Calculated properties

MACE-MPA-0 (machine-learned potential) gives TaTiCo2 intermetallic (No. 123) (1/1 superlattice) a ΔH_f of -0.2 eV atom⁻¹.

PBEsol gives the niobium iridium silicide NbIrSi (No. 216) an effective mass of electrons of 0.20 m₀.